DFT results

With HSE06, we obtain for Hf3Rh (space group No. 225) a N(E) within ~0.2 eV of EF of 1.106 states/eV per atom and an average band velocity magnitude at EF of 4.376 10⁵ m/s. With r2SCAN+rVV10, we obtain for SnZrSiGeO7 (space group No. 1) (remark: doubtful) a harmonic average of the effective mass of holes over crystal directions of 2.107 m_0. Calculations on Sn5SSe2Te2 (space group No. 166) with r2SCAN yield a lowest zone-center optical phonon frequency (negative if imaginary) of -68.96 1/cm. Calculations on In2Al3As4P (space group No. 160) with PBEsol yield an aggregate shear-wave velocity VS of 2.807 km s⁻¹ and a Debye temperature ΘD from the average sound velocity of 321.3 K.